First-principles data

At the r2SCAN+D3(BJ) level, AlBAsSb [R3m] (remark: doubtful: it includes the strain energy of another functional's geometry) shows a formation energy from the elements of -0.05 eV atom⁻¹. According to LDA, AlBNP [Pmm2] (remark: doubtful: the gap is so narrow that the bands may be crossed or inverted) has a computed direct gap E_g,dir of 0.076 eV. According to GGA-PBEsol, RhCoAl2 [P4/mmm] has a density of states within about 0.2 eV of the Fermi energy of 0.365 states/eV per atom, an avg. Fermi velocity v_F of 3.504 10⁵ m/s, a spin polarisation near the Fermi level of 20.99 % and a maximum atom-resolved spin moment of 0.227 Bohr magnetons. According to GGA-PBEsol, Zr2Ag [I4/mmm, #139] has a ρλ figure of merit for basal-plane transport of 15.05 10⁻¹⁶ Ω m² and a ρ_0λ along c of 12.62 10⁻¹⁶ Ω m². At the GGA-PBE level, Sr2TiNbO6 [P4/mmm, #123] (biaxially strained by -1% in the (001) plane) shows a cell volume per atom of 12.7 Å3/atom. At the r²SCAN level, Ag3Au2InSn2 [Pm] shows a lattice constant a of 5.676 Å, a lattice constant b of 4.169 Å, a c of 7.116 Å, a calculated density of 10.71 g/cc, an average nearest-neighbor distance ⟨d_NN⟩ of 2.831 Å and a cell angle beta (conventional cell) of 99.94 degrees. According to GGA-PBE, Nb4CN3 [P-3m1] has a density of states within about 0.2 eV of the Fermi energy of 0.362 states/eV per atom. At the r²SCAN level, CdO [P63mc] shows an elastic constant C44 of 14.81 GPa, a ν (Hill average) of 0.430, a longitudinal sound velocity v_l (polycrystalline) of 4.443 km s⁻¹, a v_t (polycrystal) of 1.559 km s⁻¹ and a Debye temperature from elastic constants of 208.0 K. In the lab, CdO (NaCl structure, Fm-3m) shows a Debye temperature of 255 K (diffraction, neutral-atom scattering factors, X-ray Debye-Waller factors). According to PBE0@PBE, Ga3PAs2 [Cc, #9] has a computed VBM–CBM gap of 2.11 eV. According to PBE+D3(BJ), InGa3Se2S2 [P3m1, #156] (biaxially strained by -0.75% in the (0001) plane) has an out-of-plane strain ε_⊥ for the (0001) orientation of 0.427 %. At the GGA-PBEsol level, CoAg [P-6m2, #187] (biaxially strained by -1% in the (11-20) plane) shows an out-of-plane strain ε_⊥ for the (11-20) orientation of 0.927 %. At the GGA-PBEsol level, Na2TaNbO6 [Fm-3m] (at 12 GPa) shows a lattice constant a of 7.753 Å, a calculated density of 5.927 g/cc and an average nearest-neighbor distance ⟨d_NN⟩ of 2.097 Å. At the GGA-PBE level, Ta10Ge3Si3 [Fmm2] (+2% uniaxial strain along [100], other dimensions held) shows a density of states within about 0.4 eV of the Fermi energy of 0.391 states/eV per atom, an E_strain of 6.609 meV/atom and a stress along the uniaxial loading direction (positive for tension) of 6.725 GPa. At the r²SCAN level, Pt2AgZn [P4/mmm, #123] shows a cell volume per atom of 15.2 Å3/atom. According to RPBE, MnFeNi [P3m1, #156] has a density of states within about 0.2 eV of the Fermi energy of 1.227 states/eV per atom and an avg. Fermi velocity v_F of 2.886 10⁵ m/s. At the PET-OMat-S (machine-learned potential) level, MnFeNi6 [P4/mmm, #123] (biaxially strained by +0.5% in the (100) plane) shows a cell volume per atom of 11.2 Å3/atom. According to PW91, ZrNbF6 [Fm-3m] (+1% biaxial strain in the (111) plane) has a cell volume per atom of 18.3 Å3/atom. According to PBE+rVV10L, AgCu2Sn [Pmn21] has a density of states within about 0.2 eV of the Fermi energy of 0.285 states/eV per atom. According to PBE+U, Fe2Sb3O7 [Cmc21, #36] has a cell volume per atom of 14.2 Å3/atom. At the PET-OMat-S (machine-learned potential) level, tetragonal WSi2 [I4/mmm] shows a lowest optical-branch frequency at the BZ center (negative for an imaginary mode) of 254.8 cm⁻¹. At the PBE+U level, LiFeAlF6 [P321, #150] shows a lattice constant a of 8.534 Å and a c of 4.735 Å. At the GGA-PBEsol level, Zr3NbC4 [R-3m, #166] (biaxially strained by +1% in the (0001) plane) shows a lattice constant a of 3.292 Å, a c of 31.79 Å, a calculated density of 6.922 g/cc, an average nearest-neighbor distance ⟨d_NN⟩ of 2.305 Å, a d_min(Nb–first shell) of 2.267 Å and a distance from Nb to its farthest first-shell neighbor of 2.267 Å. At the GGA-PBE level, Ge8Si7C [Cm, #8] (at a pressure of 4 GPa) shows a density of states within about 0.4 eV of the Fermi energy of 0.076 states/eV per atom. According to PBE+D3(BJ), beta-silicon nitride (P63 starting geometry) (remark: doubtful: it includes the strain energy of another functional's geometry) has a relative total energy (P31c phase taken as zero) of -3.50 meV/atom.